First-principles data

a Si dangling bond (backed by two Si and one O) with added F near the interface of HfSiO4 on Si(001), 0.6 Å into the Si from interface 2, the lower (001) face of Si against HfSiO4 by HSE06 (remark: one site in one model; the site was built around H, so may be tight; a lower structure may be missing; not checked against measurements) => binding energy (positive = bound) relative to interstitial F located 8.0 Å into the Si, with the Fermi level at the Si valence band maximum 2.42 eV, energy required to move the bound F to an interstitial site 8.0 Å into the Si when the Fermi level lies at mid-gap of Si 3.35 eV, E_bind w.r.t. interstitial F lying 8.0 Å into the Si (εF = E_CBM of Si, positive if exothermic) 3.34 eV